First-principles data

Compound & Symmetry & System & Method & Remark & Result \\
\hline
CaMgCl$_{4}$ & C2/m, #12 & [010] axis strained uniaxially by +1% & r2SCAN+D4 & doubtful: it includes the strain energy of another functional's geometry & ΔE vs. the undeformed cell 0.298 meV/atom \\
orthorhombic tridymite (silicon(IV) oxide) & C222$_{1}$, #20 & under biaxial strain of +2% in the (100) plane & BKS (force field) & - & ΔE vs. the undeformed cell 3.253 meV/atom; mean in-plane stress σ$_{∥}$ (positive = tensile) 1.779 GPa \\
InAl$_{2}$N$_{3}$ & P3m1, #156 & [11-20] axis strained uniaxially by +2% & PET-OMat-S (machine-learned potential) & - & ΔE vs. the undeformed cell 3.527 meV/atom; σ (uniaxial, tension positive) 4.466 GPa \\
Cd$_{4}$Zn$_{4}$STe$_{7}$ & Cm, #8 & under biaxial strain of +1% in the (100) plane & DFT-PBE & - & ΔE vs. the undeformed cell 1.148 meV/atom; mean in-plane stress σ$_{∥}$ (positive = tensile) 0.580 GPa \\
iron monoboride & Pnma, #62 & under biaxial strain of -1% in the (010) plane & PET-OMat-S (machine-learned potential) & - & ΔE vs. the undeformed cell 2.180 meV/atom; mean in-plane stress σ$_{∥}$ (positive = tensile) -4.239 GPa \\
C15 TaCo$_{2}$ & Fd-3m, #227 & [001] axis strained uniaxially by +2.4% & CHGNet 0.3.0 (machine-learned potential) & - & ΔE vs. the undeformed cell 2.350 meV/atom; σ (uniaxial, tension positive) 2.506 GPa \\
alpha-Si3N4 & P31c & +1.2% uniaxial strain along [0001] & GFN1-xTB (tight binding) & - & ΔE vs. the undeformed cell 1.446 meV/atom; σ (uniaxial, tension positive) 3.294 GPa \\
In$_{3}$AlO$_{6}$ & R3, #146 & [1-100] axis strained uniaxially by -0.75% & SevenNet-0 (machine-learned potential) & - & ΔE vs. the undeformed cell 0.397 meV/atom; σ (uniaxial, tension positive) -1.416 GPa \\
Ta$_{2}$NbN$_{3}$ & P-6, #174 & ε$_{biax}$ = +2% in the (10-10) plane, all other strains zero & PET-MAD-S 1.6 (machine-learned potential) & - & ΔE vs. the undeformed cell 17.53 meV/atom; mean in-plane stress σ$_{∥}$ (positive = tensile) 11.98 GPa \\
CdHgBr$_{4}$ & P-4m2, #115 & under biaxial strain of -0.75% in the (001) plane & PBE+D3(BJ) & - & ΔE vs. the undeformed cell 0.256 meV/atom; mean in-plane stress σ$_{∥}$ (positive = tensile) -0.138 GPa \\
Ga4TeSeS2 & P3m1 & +1% strain applied along the [1-100] axis & optB88-vdW & - & ΔE vs. the undeformed cell 0.483 meV/atom; σ (uniaxial, tension positive) 0.640 GPa \\
CdHgTe2 & P3m1 & +5.4% shear strain between [11-20] and [1-100] & PET-MAD-S 1.6 (machine-learned potential) & - & ΔE vs. the undeformed cell 3.962 meV/atom; shear stress 0.661 GPa \\
HfZr$_{2}$TiO$_{8}$ & Cm, #8 & under biaxial strain of -0.75% in the (010) plane & DFT-PBEsol & - & ΔE vs. the undeformed cell 1.729 meV/atom; mean in-plane stress σ$_{∥}$ (positive = tensile) -2.566 GPa \\
CuAlNBr & I2$_{1}$2$_{1}$2$_{1}$, #24 & under biaxial strain of -1.6% in the (001) plane & DFT-PBEsol & - & ΔE vs. the undeformed cell 5.247 meV/atom; mean in-plane stress σ$_{∥}$ (positive = tensile) -3.245 GPa \\
Ti$_{3}$SnSe$_{8}$ & - & sheet, -1% in-plane biaxial strain & CHGNet 0.3.0 (machine-learned potential) & - & ΔE vs. the undeformed cell 0.507 meV/atom; avg. in-plane σ$_{2D}$ (tension > 0) -0.168 N/m \\
FePtNi$_{6}$ & P4/mmm, #123 & under +1.2% shear between [110] and [001] & EAM (force field) & - & ΔE vs. the undeformed cell 0.585 meV/atom; shear stress 1.396 GPa \\
NaMgAs & P4/nmm & -1% uniaxial strain along [100] & DFT-PBEsol & - & ΔE vs. the undeformed cell 0.638 meV/atom; σ (uniaxial, tension positive) -0.759 GPa \\
FeNi2TeO6 & R3 & -1% biaxial strain in the (0001) plane & PET-OMat-S (machine-learned potential) & not the ground state & ΔE vs. the undeformed cell 2.124 meV/atom; mean in-plane stress σ$_{∥}$ (positive = tensile) -3.150 GPa \\
Ge7Si & P3m1 & +2% biaxial strain in the (0001) plane & GFN1-xTB (tight binding) & - & ΔE vs. the undeformed cell 8.230 meV/atom; mean in-plane stress σ$_{∥}$ (positive = tensile) 2.648 GPa \\
V$_{3}$Mn & Cmmm, #65 & ε = +2.4% along [001], all other strain components zero & PET-OMAD-S (machine-learned potential) & - & ΔE vs. the undeformed cell 5.542 meV/atom; σ (uniaxial, tension positive) 6.006 GPa \\
TaSi$_{2}$CGe$_{2}$ & P3m1, #156 & ε$_{biax}$ = -4.5% in the (0001) plane, all other strains zero & MACE-MPA-0 (machine-learned potential) & - & ΔE vs. the undeformed cell 37.84 meV/atom; mean in-plane stress σ$_{∥}$ (positive = tensile) -8.557 GPa \\
MnFe$_{2}$Ni$_{9}$ & Cmmm, #65 & under biaxial strain of +1.6% in the (001) plane & MACE-MPA-0 (machine-learned potential) & - & ΔE vs. the undeformed cell 4.732 meV/atom; mean in-plane stress σ$_{∥}$ (positive = tensile) 4.038 GPa \\
V5B2Si & I4/mcm & +3% uniaxial strain along [110] & MACE-MPA-0 (machine-learned potential) & - & ΔE vs. the undeformed cell 10.33 meV/atom; σ (uniaxial, tension positive) 9.675 GPa \\
W$_{3}$MoO$_{12}$ & Pmmm, #47 & ε = +1% along [100], all other strain components zero & CHGNet 0.3.0 (machine-learned potential) & - & ΔE vs. the undeformed cell 2.225 meV/atom; σ (uniaxial, tension positive) 5.104 GPa \\